r2SCAN shifted to the HSE06 gap gives oxovanadium(V) phosphate (VO(PO<sub>4</sub>)) in #14 a 589 nm index of refraction with vibration direction approximately normal to (100) of 2.11, a n(589 nm) at 6° from c of 2.16 and a b-axis refractive index at 589 nm of 2.17.

r2SCAN+rVV10 shifted to the HSE06 gap gives ordered Cs<sub>0.4</sub>Rb<sub>0.6</sub>H in #12 a n(589 nm) at 54° from c of 1.70, a real part of the refractive index at 589 nm with the electric field 18° off the a axis of 1.71 and a b-axis refractive index at 589 nm of 1.71.

r2SCAN shifted to the HSE06 gap predicts that SrHfAs<sub>2</sub>O<sub>8</sub> in #147 has a RI at 589 nm (polarization ⊥ c) of 1.74 and a n<sub>c</sub>(589 nm) of 1.78.

r2SCAN shifted to the HSE06 gap predicts that Mo<sub>6</sub>PaS<sub>8</sub> in #148 has a RI at 589 nm (polarization ⊥ c) of 4.53 and a n<sub>c</sub>(589 nm) of 4.85.

r2SCAN shifted to the HSE06 gap predicts that olivine-type GdNaGeO<sub>4</sub> has an index of refraction along a at a wavelength of 589 nm of 1.78, a b-axis refractive index at 589 nm of 1.75 and a n<sub>c</sub>(589 nm) of 1.76.

r2SCAN shifted to the HSE06 gap gives ScY<sub>2</sub>N<sub>3</sub> in #71 an index of refraction along a at a wavelength of 589 nm of 3.13, a b-axis refractive index at 589 nm of 3.22 and a n<sub>c</sub>(589 nm) of 3.16.

r2SCAN shifted to the HSE06 gap gives PaLi<sub>3</sub>Se<sub>4</sub> in #13 an index of refraction along a at a wavelength of 589 nm of 2.83, a b-axis refractive index at 589 nm of 2.95 and a refractive index at 589 nm normal to the ab plane of 3.02.

r2SCAN shifted to the HSE06 gap gives BiAgLi<sub>2</sub>Cl<sub>6</sub> in #146 a RI at 589 nm (polarization ⊥ c) of 2.01 and a n<sub>c</sub>(589 nm) of 1.98.

r2SCAN+U shifted to the HSE06 gap predicts that CrBiO<sub>4</sub> in #63 has an index of refraction along a at a wavelength of 589 nm of 2.44, a b-axis refractive index at 589 nm of 2.39 and a n<sub>c</sub>(589 nm) of 2.19.

r2SCAN+rVV10 shifted to the HSE06 gap predicts that H<sub>2</sub>TeCl<sub>6</sub> in #15 has a b-axis refractive index at 589 nm of 2.01, a real part of the refractive index at 589 nm with the electric field 11° off the a axis of 2.01 and a n(589 nm) at 22° from c of 2.14.

r2SCAN+U+rVV10 shifted to the HSE06 gap predicts that MnP<sub>5</sub>O<sub>15</sub> in #11 has a b-axis refractive index at 589 nm of 1.74, a n(589 nm) at 32° from c of 1.83 and a real part of the refractive index at 589 nm with the electric field 19° off the a axis of 1.89.

r2SCAN shifted to the HSE06 gap predicts that YLiOSe in #129 has a RI at 589 nm (polarization ⊥ c) of 2.37 and a n<sub>c</sub>(589 nm) of 2.25.